DFT results

hydroxylated monoclinic HfO2(-111), with 2.3 terminal OH and 2.3 bridging OH per nm², surface Hf atom (bonded to 6 O, and to O of the adsorbate; 1.8 Å below the adsorbate-free surface's top heavy atom; one of 2 alike) beside reacted acetic acid (split into C2H3O2 (on Hf) and H (on O)), coverage 0.76 per nm² by PBEsol ΔSCF on r2SCAN+rVV10 geometries (remark: its lab check passed, but had no case like this; other products may be lower; less sure for a transition metal in a compound) → core-level Hf 4f7/2 binding-energy shift (relative to the substrate's own line) 0.12 eV